Simulation summary

compound & symmetry & system & functional & remark & E_surf [J/m2] \\
\hline
Na2Li2SrP2 & R-3m & (11-20) surface, 8.8 Å film & rev-vdW-DF2 & doubtful: it includes the strain energy of another functional's geometry & 0.76 \\
Sr3Co2O4Cl2 & I4/mmm & (101) surface, 11.4 Å film & LDA & doubtful: it includes the strain energy of another functional's geometry & 1.28 \\
Pb₄SnTe₅ & I4/mmm, tetragonal & (100) surface plane, 9.1 Å thin film & HSE06 & - & 0.22 \\
Sc3Sn & Pm-3m & (111) surface, 5.1 Å film & PBEsol & - & 1.20 \\